Calculated properties

- NH3 adsorbed at the bare (100) facet of ZrN, molecular adsorbate, areal density 0.73 nm⁻²: RPBE (remark: the program warned about an electronic state) shortest bond length between an N atom of the adsorbate and an Zr atom of the surface 2.53 Å
- SiMe3(NHSiMe3) adsorbed on hydroxylated monoclinic ZrO2(-111), with 4.5 bridging OH per nm², coverage 0.75 per nm², intact: r²SCAN+rVV10 (remark: a bond of the surface opens) shortest bond length between an N atom of the adsorbate and an Zr atom of the surface 2.55 Å, d_min(H···O) for N-H···O hydrogen bonds donated by the adsorbate 1.91 Å, largest Δd(Si-N) on adsorption 0.069 Å, largest Δd(N-H) on adsorption 0.031 Å, largest Δd(Si-C) on adsorption 0.011 Å